formula	space group	system	method	remark	result
AlHF₂* on Pt(111)	-	-	optB88-vdW//rev-vdW-DF2	the same calculation in rev-vdW-DF2 missed its lab check	adsorption energy, with more negative values meaning stronger binding -0.97 eV; formation energy (reference species: Al(s), HF(g), H₂(g)) -3.46 eV
vanadium at the coincidence-lattice interface of molybdenum (110) with the (0001) face of β-phase Si₃N₄	-	areal solute density 1/1.05 nm⁻², commensurate 15:2 surface cells, θ = 19.5°, ε(Si₃N₄) = 3.6%, 1.5%	r2SCAN meta-GGA	this method missed its lab check; an idealized interface, with no sites tried inside the Si3N4; the fracture surfaces are metastable; the parted face has a broken bond, near which the guest sits; includes a transfer of charge that parted faces wouldn't have	ΔW_sep per solute atom (Rice-Wang), solute on the Si₃N₄ fracture surface, negative for embrittlement -2.02 eV; segregation-induced change in W_sep per unit area (solute staying on the Si₃N₄ fracture surface) -0.31 J m⁻²
gaseous InEt(hmds)	-	name: (bis(trimethylsilyl)amido)(ethyl)indium	G0W0@ωB97X-D3(BJ)//ωB97X-D3(BJ)	not checked against measurements	negative of the energy of occupied level 19 relative to vacuum, counted from the highest, degenerate levels grouped 16.1 eV; negative of the energy of occupied level 20 relative to vacuum, counted from the highest, degenerate levels grouped 19.8 eV; negative of the energy of occupied level 21 relative to vacuum, counted from the highest, degenerate levels grouped 21.8 eV; negative of the energy of occupied level 22 relative to vacuum, counted from the highest, degenerate levels grouped 22.1 eV; negative of the energy of occupied level 23 relative to vacuum, counted from the highest, degenerate levels grouped 22.8 eV; negative of the energy of occupied level 24 relative to vacuum, counted from the highest, degenerate levels grouped 23.2 eV
bare monoclinic ZrO2(001)	-	ordered monolayer of C6H6O (R-OH → RO* + H*, R = phenyl, H* on a surface anion)	r2SCAN+rVV10 on rev-vdW-DF2 geometries	not checked against measurements; the surface may rebuild to a lower form; a small difference, which magnifies errors	energy change per molecule added on taking the packing density from 2.48 to 3.73 per nm² (negative if energy is released) -2.2 eV
β-N₄Si₃	-	defect pair of Si-site Al and the N vacancy, on N bonded to 3 Si at 1.73 Å on average, magnetization 1 μB per cell at charge +1 and 0 μB per cell at charge 0	DD-r2SCAN	one charge is never the lowest (negative U)	(0/+) defect level above the top of the valence band 1.18 eV; (0/+) defect level below the bottom of the conduction band 5.77 eV
rutile O₂Ti	P4₂/mnm, no. 136	Ti-site Mn, charge -2, spin 5/2, about D2h symmetry, nucleus: Mn with 6 O at 2.07 to 2.11 Å, part of the defect and with the most spin	HSE06 hybrid DFT	transition-metal guests' couplings missed their lab check; the orbital term is left out, and may be large	isotropic hyperfine constant a of ⁵⁵Mn -155 MHz; ⁵⁵Mn dipolar HFC constant (A∥ − A_iso)/2 0.86 MHz
surface AlH(CH₃)₂ splitting into AlH(CH₃) and CH₃, all adsorbed, on Al/Ir-terminated IrAl(110) precovered with 7.8 CH₃ per nm²	-	in-plane cell area 1.02 nm²	RPBE//rev-vdW-DF2	an adsorbed state may be short-lived; the saddle has no imaginary mode on a rigid slab; the surface itself rearranges; the layer rearranges into a higher form than its reference, and a lower one may exist; the reactant is unbound in this method, so this means little	activation energy from the adsorbed reactant 2.60 eV
3C-CSi	F-43m, no. 216	defect pair of C-site B and the C vacancy, polytype 3C, total charge Q = +1, local symmetry Cs	HSE06 at r2SCAN's lattice	-	mean separation of the defect's boron atom from 3 neighbouring silicon atoms 1.900 Å
MoP	P-6m2	Y migration by the vacancy mechanism, on Mo's site, paired with a vacancy of Mo, rich limits set by the pure elements or spontaneous vacancies, ignoring other compounds	PBEsol on r2SCAN geometries	the same calculation in r2SCAN missed its lab check; a structure wasn't relaxed in its final electronic state; diffusion in real samples may be far faster	diffusion activation energy at the equilibrium vacancy concentration under Mo-rich conditions 6.33 eV; diffusion activation energy at the equilibrium vacancy concentration under P-rich conditions 4.81 eV
hydroxylated α-Al₂O₃(0001) surface bearing 15.3 bridging OH per nm²	-	reaction O-H* + O-Ga(OH)2* → (O)2Ga(OH)* + H2O (condensation; following O-H* + GaMe3 → O-GaMe2* + CH4 and then O-GaMe2* + H2O → O-GaMe(OH)* + CH4 and then O-GaMe(OH)* + H2O → O-Ga(OH)2* + CH4; the grafted Ga is bonded to one O and one OH of the surface), in-plane supercell area of 1.37 nm²	r2SCAN+rVV10	-	energy of the slab's highest occupied state with respect to vacuum prior to reaction -5.74 eV; lowest unoccupied eigenvalue of the slab prior to the step (E_vac = 0) -0.87 eV; outward dipole moment of the cell at the transition state relative to the unreacted surface -0.36 e Å
hydroxylated (101) face of α-cristobalite SiO₂ with 4.9 OH nm⁻² present as single silanols	-	band of the Si-O stretch of OH bonded to Si (mixed with the bend of OH bonded to Si; motion of the slab's own bonds; the lower in wavenumber of 2 such; 3 modes per cell) at the reacting site before the step O-SiMe3* + [AlMe2(OiPr)]2 → O-Al2Me3(OiPr)2* + SiMe4 (earlier: SiMe3(NMe2) binds at O-H and loses NMe2 as HNMe2), in-plane cell area of 1.6 nm²	r2SCAN+rVV10	not checked against measurements	surface-normal component of the infrared intensity per cell 450 km/mol
fluorinated m-HfO₂(001) with 7.6 bridging F/nm²	-	N atom (bonded to 2 C and Si, and to Hf of the surface) of intact adsorbed SiMe3(NMe2), surface coverage 0.95 nm⁻²	r2SCAN on r2SCAN+rVV10 geometries	one of several forms of this termination; the surface is metastable, as it has a lower form	Bader effective charge of nitrogen in the ground state -1.45 e; Q_Bader of N (final state, incl. core-hole charge) -1.29 e; change in adsorbate Bader electron population from the ground state to the core-hole state (overestimates electron transfer) 0.15
NiSi2	Fm-3m	dissolved Ir, rich limits set by the pure elements or spontaneous vacancies, ignoring other compounds	r2SCAN meta-GGA	this method missed its lab check; this route is in doubt	Q (V_Ni mechanism, equilibrium, Ni-rich, from the most stable site) 6.59 eV; activation energy for Ni-vacancy-mediated diffusion at equilibrium under Si-rich conditions, referenced to the most stable site 6.26 eV
AuAl2	Fm-3m	Sn on Al's site, rich limits set by the pure elements or spontaneous vacancies, ignoring other compounds	optB86b-vdW on r2SCAN geometries	not checked against measurements	Sn impurity formation energy in the Au-rich limit, referenced to bulk Sn 0.26 eV; Sn impurity formation energy in the Al-rich limit, referenced to bulk Sn 0.92 eV
zinc-blende AsGa	-	interstitial Ru, total magnetization (μB): 0 for q = +2, 1 for q = +1	HISS	such barriers missed their lab check, and real ones can be far lower	electron capture barrier from Marcus theory (initial charge state +2) 1.92 eV; hole capture barrier Eb (classical, CCD, initial charge state q = +1) 0.00 eV; Marcus barrier height for hole trapping at the defect with charge +1 0.00 eV
ZrSe₂ monolayer capped by SnSSe (Se-Sn-S from the bottom), with the cap layer shifted 5/6 of the long in-plane cell diagonal from AbC CbA stacking	-	commensurate cell strained to a common lattice, A/B/C lettering from the lowest plane up, upper case for anions, AbC AcB at a shift of 1/3	r2SCAN+rVV10	not checked against measurements	stacking energy with respect to AbC AcB 52.28 meV per unit cell; perpendicular distance between facing atomic planes of neighbouring layers 3.502 Å; electrostatic potential offset between vacuum plateaus (top minus bottom) -246.9 mV
clean (0001) facet of hexagonal La₂O₃	-	band of the Hf-O stretch of O bonded to Hf and three La (mixed with the La-O stretch of O bonded to Hf and three La; Hf-O stretch of O bonded to Hf and two La; one mode per cell) at the reacting site after the step HfCl4 → HfCl3* + Cl*, in-plane cell area of 1.2 nm²	DFT (PBEsol)	other bonds also changed, which the equation doesn't show; the product may have lower forms	bond length averaged over the stretching bonds 2.000 Å
CoSi2	Fm-3m	added B atom, having taken the site of one Co, which it pushed off	r2SCAN meta-GGA	probably only metastable against splitting into two defects	displacement of the B atom from the nearest ideal Co lattice site 0.00 Å
polar orthorhombic (Pca21) HfO2 with uncompensated vacancies on 3.12% of the O sites	-	(001) film at -2% biaxial strain, Hf32O62 cell, uniform polarization reversal through the tetragonal structure	DFT-LDA	not checked against measurements	activation barrier for ferroelectric switching 73.8 meV per formula unit; energy of the switched state relative to the initial state, with the dopant sites unchanged 0.0 meV per formula unit; spontaneous polarisation along c, taken as half the switched charge 63.2 μC cm⁻²
Ge vacancy near the interface of a pseudomorphic Ge layer grown on Si(001)	-	2.2 Å into Ge from interface 1, 4-fold Ge-coordinated site	HSE06 hybrid DFT	one site in one model; this method missed its lab check	isotropic Ge-73 hyperfine coupling constant of the atom with the largest spin density, charge state -1 -221.3 MHz
the gas-phase dissociative electron attachment e⁻ + PdCpF → PdF + Cp⁻	-	-	CCSD(T)//ωB97X-D3(BJ)	not checked against measurements; a ground state's spin is unsure	thermodynamic threshold (T = 0 K) 0.64 eV
α-AlF3(01-12) at its fivefold site	-	reaction Al* + 3 F* + DME(g) → Al vacancy + AlF3(DME)(g) (DME = 1,2-dimethoxyethane) at a top Al atom (originally bonded to 5 F), 1.92 nm² cell	RPBE//r2SCAN+rVV10	not checked against measurements	overall reaction energy per atom removed 2.33 eV
amorphous indium gallium zinc oxide with an atomic ratio of In:Ga:Zn = 1:3:2	-	O atom (bonded to 2 Ga and 1 Zn; 2.98 Å from the defect) at interstitial H (charge -1; as H on metal; nearest metals Zn at 1.8 Å, In at 2.0 Å, Zn at 2.6 Å, Ga at 2.8 Å and Ga at 2.9 Å)	LAK on r2SCAN geometries	such values missed their lab check; a learned potential made the glass; usually not the lowest form at this charge	C_Q (e²qQ/h) of ¹⁷O 5.09 MHz
dissociation of adsorbed CH₂CH into C₂H₂* and H* on Al-terminated NiAl(100)	-	-	r2SCAN+rVV10//rev-vdW-DF2	not checked against measurements	energy change of the surface reaction, each species adsorbed on its own -0.20 eV
gaseous SnH(CF3)	-	name: hydrido(trifluoromethyl)tin	binary-encounter-Bethe (BEB) theory on G0W0 levels//ωB97X-D3(BJ)	not checked against measurements	total electron ionization cross section at 10 eV 0.0769 Å²; total electron ionization cross section at 12 eV 0.509 Å²; total electron ionization cross section at 15 eV 1.26 Å²; total electron ionization cross section at 20 eV 2.95 Å²; total electron ionization cross section at 30 eV 5.81 Å²; total electron ionization cross section at 50 eV 8.38 Å²
interstitial O in a stack of amorphous HfO2 and amorphous SiO2 between TiN(001) electrodes with 1.7 more O per nm²	-	4.2 Å from the electrode's outer plane at interface 1 (with the amorphous HfO2), in the amorphous HfO2, 8.6×10¹³ per cm²	r2SCAN meta-GGA	one site in one model; the defect moves or rebonds away from this site; includes a wider rearrangement of the stack; only one void was searched; not checked against measurements	defect formation energy at the electrode Fermi level, referenced to O₂ molecules -4.08 eV
H₂O₂ adsorbate on the clean (111) surface of nickel	-	molecular adsorption, coverage 1.20 nm⁻²	RPBE	the same calculation in r2SCAN+rVV10 missed its lab check; at best metastable, as a reacted form is lower in r2SCAN+rVV10	Ead (negative values indicate attraction to the surface) -0.10 eV
beta-Ga₂O₃	-	defect pair of Ga-site Li and Ga-site Si, charge +1, spin 1, on the Ga site with 4 O at a mean 1.84 Å and the Ga site with 4 O at a mean 1.84 Å, about C1 symmetry, nucleus: Ga with 4 O at 1.82 to 1.90 Å, 3.52 Å from the atom with the most spin	HSE06 hybrid DFT	the isotropic part lacks core polarization	smallest-magnitude principal value of the ⁶⁹Ga hyperfine tensor -38.7 MHz; ⁶⁹Ga A-tensor eigenvalue of intermediate magnitude -40.3 MHz; principal value of A(⁶⁹Ga) with the greatest magnitude -41.2 MHz
gas-phase protolysis SiH(N(CH3)2)3 + HI → SiI(N(CH3)2)3 + H2	-	-	ωB97M-V//ωB97X-D3(BJ)	-	κ_Eckart (highest TS, 100 °C) 1.2; κ_Eckart (highest TS, 200 °C) 1.1; κ_Eckart (highest TS, 300 °C) 1.1; κ_Eckart (highest TS, 400 °C) 1
N(CH₃)₃(ads) → CH₃N(CH₂)CH₃(ads) + H(ads) on Al-terminated D023-ZrAl₃(110)	-	-	harmonic transition-state theory on rev-vdW-DF2	this method missed its lab check on barriers	log10(kf/s⁻¹) at 200 °C -1.1; log10(kf/s⁻¹) at 300 °C 1.3; log10(kf/s⁻¹) at 400 °C 3.0; log10 kb (s⁻¹ per site, unit coverages) at 300 °C -0.9; log10 of the reactive sticking coefficient at 300 °C -6.0
Pt₂Si	I4/mmm, no. 139	free-standing [100] NW (diameter 1.09 nm), wire stoichiometry Pt₁₆Si₈, 24 atoms in the 1D unit cell, temperature 300 K, axial current flow	RPBE on rescaled r2SCAN geometries	not checked against measurements	Sharvin conductance at a Fermi-level offset of -0.2 eV 7.35 G₀; Sharvin conductance at a Fermi-level offset of -0.1 eV 7.26 G₀; Sharvin conductance at a Fermi-level offset of +0.1 eV 5.99 G₀; Sharvin conductance at a Fermi-level offset of +0.2 eV 5.02 G₀
monoclinic (P21/c) Hf0.5Zr0.5O2 with Pr on 18.8% of the cation sites and compensating vacancies on 4.69% of the O sites	-	stress-free, one quasi-random Hf13Zr13Pr6O61 cell	r2SCAN+rVV10	not checked against measurements; the monoclinic phase is strongly distorted	pseudocubic lattice parameter, shortest axis 5.222 Å; middle pseudocubic lattice parameter 5.256 Å; longest pseudocubic lattice parameter 5.368 Å